Simulation summary

a mean-field microkinetic model on RPBE//rev-vdW-DF2 (worse than guessing on published processes) run on thermal ALD of RhSi on Si-terminated MnP-type RhSi(011) (axes b < a < c) from RhCp(CO)2, then SiH2I2, doses: 10 Pa for 2 s then 100 Pa for 10 s, with 5 s purges (remark: this model missed its lab check; the model has no sink for the precursor's carbon, so any that stays limits growth; some by-products' volatility is assumed; no growth of RhSi, with solid C favoured; that may be false, as this functional puts deposition too far uphill) finished: net Rh growth per cycle at 300 °C = 0.00 atoms/nm², net Si growth per cycle at 300 °C = 0.00 atoms/nm²
a mean-field microkinetic model on optB88-vdW//rev-vdW-DF2 (worse than guessing on published processes) run on CpRh(η4-C4H6)/O2 thermal ALD process for Rh on Rh(111), doses: 10 Pa for 2 s then 100 Pa for 10 s, with 5 s purges (remark: this model missed its lab check; the precursor already loosens a ligand as it lands; the model has no sink for the precursor's carbon, so any that stays limits growth; no growth of Rh, with solid C favoured; that may be false, as this functional puts deposition too far uphill) finished: net Rh growth per cycle at 100 °C = 0.00 atoms/nm²